Calculated properties

Task: estimate the PBEsol result for Cu5Co2 (space group I4/mmm).
Answer: ΔHf 0.05 eV/atom